| Crystal | Symmetry | Case | Functional | Remark | Result |
|---|---|---|---|---|---|
| Ti2W2C3 | R3m, #160 | neutral V_C (next to 6 W), 28-atom host supercell | HISS | doubtful: the average over energy may be far from the value at the Fermi level itself, and can even change the other way | mean density of states in a window of roughly ±0.4 eV centred on EF 0.284 states/eV per atom |
| Ag2GaAlSe4 | I-4, #82 | neutral Ag_Ga, 32-atom supercell, referenced to the pure elements | AM05 | doubtful: it includes the strain energy of another functional's geometry | defect formation enthalpy ΔHf 2.42 eV |
| Co3CuS8 | R-3, #148 | Se_S (next to 3 Co and 1 S), on 1 of 16 sublattice sites | AM05 | doubtful: it includes the strain energy of another functional's geometry | substitutional energy 0.07 eV |
| BaLaCuSe3 | Pnma, #62 | Ca_La, on 1 of 8 sublattice sites | r2SCAN | - | unit-cell edge length a 11.27 angstrom; lattice constant b 4.283 angstrom; lattice constant c 13.93 angstrom; average distance from the dopant site to its 6 nearest neighbors 2.965 angstrom; atomic volume change ΔΩ/Ω0 -0.491 % |
| ScMo2Al3In | Fmm2, #42 | - | MACE-MPA-0 (machine-learned potential) | - | isotropic aggregate VS 3.216 km s⁻¹; Debye temperature ΘD from the average sound velocity 410.4 K |
| Sc6AlN7 | C2/m, #12 | neutral V_Sc (site 3 of 3), 42-atom supercell, referenced to the pure elements | PET-OMAD-S+D3(BJ) (machine-learned potential) | - | defect formation enthalpy ΔHf 9.88 eV |
| Mn3PtNi4 | Cmmm | - | PBEsol | - | formation energy per atom -0.06 eV/atom |
| Li2CaHfF8 | I-4, #82 | neutral V_F (next to 1 Li), 24-atom supercell, referenced to the pure elements | r2SCAN | - | defect formation enthalpy ΔHf 6.84 eV |
| (100)-oriented Ti2Ni2Al surface | P4/mbm, #127 | 10.1-Å-thick slab | r2SCAN | - | E_vac − EF 3.84 eV |
| SnGe2Si3N8 | R-3m, #166 | P_N (next to 1 Ge and 3 Si), on 1 of 16 sublattice sites | r2SCAN | - | unit-cell edge length a 5.779 angstrom; lattice constant c 14.62 angstrom; average distance from the dopant site to its 4 nearest neighbors 2.197 angstrom; atomic volume change ΔΩ/Ω0 4.989 % |
| Ti6N2O | P-31m | - | r²SCAN+D3(BJ)-ATM | - | mean density of states in a window of roughly ±0.2 eV centred on EF 0.738 states/eV per atom |
| Ta2Pt9Al | P4/mmm | neutral C interstitial, 24-atom cell, from the pure elements | SCAN | doubtful: it includes the strain energy of another functional's geometry | defect formation enthalpy ΔHf 2.35 eV |
| (001)-oriented V2W5 surface | C2/m, #12 | 13.7-Å-thick slab | HISS | doubtful: it includes the strain energy of another functional's geometry | E_surf 4.35 J/m^2 |
| CaPd2InGa | P4/nmm | - | PET-OMat-S (machine-learned potential) | - | single-crystal elastic constant C44 21.63 GPa; Poisson's ratio (Hill) 0.394; longitudinal wave velocity of the polycrystalline aggregate 3.760 km s⁻¹; isotropic aggregate VS 1.571 km s⁻¹; Debye temperature ΘD from the average sound velocity 191.8 K |
| InGaPSb | Cm | neutral In vacancy (next to 1 P and 3 Sb), 36-atom cell, from the pure elements | TM | doubtful: it includes the strain energy of another functional's geometry | defect formation enthalpy ΔHf 1.83 eV |
| CaTlInPbBr6 | R3, #146 | - | HSE06 | - | formation energy per atom -1.34 eV/atom |
| La2MoSTe4 | Pm, #6 | - | HSE06+D3(BJ) | - | mean density of states in a window of roughly ±0.4 eV centred on EF 0.415 states/eV per atom |
| SrAuZn3 | I4mm, #107 | neutral V_Sr, 25-atom supercell, referenced to the pure elements | HSE06 | doubtful: it includes the strain energy of another functional's geometry | defect formation enthalpy ΔHf 2.88 eV |
| Pd2Au | I4/mmm | Ga substituting for Au, 1 in 9 | LDA | - | mean density of states in a window of roughly ±0.4 eV centred on EF 1.127 states/eV per atom |
| YSc2In3N6 | P4/mmm, #123 | neutral V_Y, 48-atom supercell, referenced to the pure elements | BLYP | doubtful: it includes the strain energy of another functional's geometry | defect formation enthalpy ΔHf 8.00 eV |
| NiV2S4 | P-1, #2 | Ti_V, on 1 of 10 sublattice sites | PET-OMat-S (machine-learned potential) | - | substitutional energy -0.94 eV |
| MgAg2SiS4 | I-42m, #121 | - | r2SCAN | - | unit-cell edge length a 5.468 angstrom; lattice constant c 11.60 angstrom |
| (10-11)-oriented Rh4Cu surface | R-3m, #166 | 6.9-Å-thick slab | PET-OMAD-S (machine-learned potential) | - | E_surf 2.46 J/m^2 |
| Zn6S5Se | C222, #21 | neutral V_S (site 2 of 3), 24-atom host supercell | HSE06 | - | calculated largest energy gap near the Fermi level 2.509 eV; calculated energy of the lowest unoccupied state relative to the highest occupied state 2.509 eV |